- C14H9Cl2NO5 (P-1, no. 2): r2SCAN+rVV10 shortest C–H bond length 1.08 angstrom, shortest C–O bond length 1.21 angstrom, shortest O–N bond length 1.23 angstrom, first-neighbor distance r(C–C) 1.38 angstrom, shortest C–Cl bond length 1.72 angstrom
- Pd3Sr2AsP2 (Immm, no. 71): r²SCAN absorption cross section per unit volume of a small sphere in water from 400 to 700 nm 18 μm²/μm³, absorption cross section per unit volume of a small sphere in water from 700 to 1350 nm 9.7 μm²/μm³
- HfMnBa2O6 (Fm-3m, no. 225): r2SCAN + SOC magnetocrystalline anisotropy K -0.029 MJ/m³, MAE -0.023 meV per magnetic atom
- In2PtPd3Y2 (P3m1, no. 156): r²SCAN shortest Pd–In bond length 2.74 angstrom, shortest Pt–In bond length 2.75 angstrom, shortest Y–Pd bond length 2.99 angstrom, shortest Y–Pt bond length 2.99 angstrom